Computed values

compound & space group & method & refractive index at long wavelengths & electronic permittivity & refractive index at 589 nm & birefringence at long wavelengths & birefringence at 589 nm & onset of direct absorption at 1 per μm [eV] \\
\hline
Cs$_4$FeO$_4$ & P2$_1$/c & r2SCAN+U shifted to the HSE06 gap & 1.87 & 3.50 & 2.00 & 0.074 & 0.152 & 2.34 \\